Simulation summary

RPBE gives Ag at the Σ5 (310)[001] symmetric tilt grain boundary of Rh (fcc) (solute coverage 1.09 atoms/nm²) (remark: the same calculation in r2SCAN missed its lab check) a lowest segregation energy E$_{seg}$,min with respect to the most stable solute site in bulk Rh (negative if bound) of -0.71 eV.